DFT results

r²SCAN predicts that Y migration by the vacancy mechanism in In2O3 (space group Ia-3) (bixbyite, on In's site, paired with a vacancy of In, charge -3) has a migration barrier in all three dimensions of 2.34 eV and a highest transition-state energy among solute hops of 2.34 eV. r2SCAN+U gives Mn$_{2}$CrO$_{5}$ (space group P2/c) an energy above hull (E$_{hull}$) of 42 meV atom⁻¹ and a volumetric mass density of 5.02 g/cm3. HSE06 gives Hf hopping between interstitial positions in rhombohedral LiTaO$_{3}$ (space group R3c) (q=+4) a migration barrier in the (0 0 1) plane of 4.49 eV. r2SCAN with HSE06 band edges predicts that the $\mathrm{v_{Zn}}$ defect in Sr$_{9}$Cu$_{2}$Zn$_{4}$O$_{14}$ (space group C2/m) (4i site at (0.39, 0, 0.8)) (remark: further charges may be stable) has a zero-phonon transition energy for electron capture by the q = -1 defect of 2.73 eV, a Franck–Condon shift for electron capture at charge -1 of 0.83 eV, an average phonon energy for electron capture in charge state -1 of 39 meV, a lower bound on the Huang–Rhys factor S for electron capture in charge state -1 of 21.1, a classical electron capture barrier ΔE$_{b}$ (initial charge -1) of 1.10 eV and a PL band maximum ħω_max for radiative capture of a CBM electron in charge state -1 of 1.90 eV.